compound & symmetry & case & method & DOS near E$_F$ (about ±0.2 eV) [states/eV per atom] \\
\hline
L12 AgCu$_3$ & #221 & - & DFT-PBEsol & 0.307 \\
Sr$_3$RhIn$_3$Sn$_2$ (10$\bar{1}$0) surface & #189 & 13.3 Å thick film & r2SCAN+SOC & 0.613 \\